Simulation summary

crystal  space group  functional  remark  result
FeSe  I-4m2, no. 119  r²SCAN+rVV10  -  magnetic moment 0.00 μB/atom
Al4Nb3O13F  P3, no. 143  G0W0 with the Bethe-Salpeter equation (from r²SCAN)  estimated for the indirect exciton, with the direct one at 4.33 eV  calculated optical gap by G0W0 and the Bethe-Salpeter equation 4.23 eV